Computed values

tetragonal Hf<sub>2</sub>Ga<sub>2</sub>Al (P4/mbm), neutral Ga vacancy, supercell size: 40 atoms, reference: pure elements by r²SCAN => defect formation enthalpy ΔH<sub>f</sub> 2.10 eV
cubic ZrIn<sub>6</sub> (Fm-3m), neutral interstitial H, 28-atom simulation cell, In-rich chemical potentials by WC (remark: doubtful: it includes the strain energy of another functional's geometry) => defect formation enthalpy ΔH<sub>f</sub> 0.35 eV
rhombohedral ordered Mg<sub>0.25</sub>Cd<sub>0.5</sub>Zn<sub>0.25</sub>S (R3m), neutral Cd vacancy (site 1 of 2), supercell size: 32 atoms, reference: pure elements by r²SCAN => defect formation enthalpy ΔH<sub>f</sub> 4.53 eV
rhombohedral ordered InP<sub>0.75</sub>Sb<sub>0.25</sub> (R3m), neutral P vacancy (site 3 of 3), supercell size: 32 atoms, reference: pure elements by SevenNet-l3i5 (machine-learned potential) => defect formation enthalpy ΔH<sub>f</sub> 1.25 eV
tetragonal Sr<sub>4</sub>Au<sub>2</sub>N (I4/mmm), neutral N vacancy, supercell size: 35 atoms, reference: pure elements by PET-OMat-S (machine-learned potential) => defect formation enthalpy ΔH<sub>f</sub> 1.21 eV
In3Al4P6As (Cm), neutral P vacancy (site 1 of 6), 42-atom cell, from the pure elements by PBEsol (remark: doubtful) => defect formation enthalpy ΔH<sub>f</sub> 3.09 eV
K2YSbS4 (P2/m), neutral K vacancy (site 1 of 2), 32-atom cell, from the pure elements by PBEsol => defect formation enthalpy ΔH<sub>f</sub> 2.59 eV
tetragonal Mg<sub>3</sub>Ga<sub>2</sub>Si<sub>3</sub>N<sub>8</sub> (P-4), neutral Ga vacancy (site 1 of 2), supercell size: 32 atoms, reference: pure elements by PBEsol => defect formation enthalpy ΔH<sub>f</sub> 7.87 eV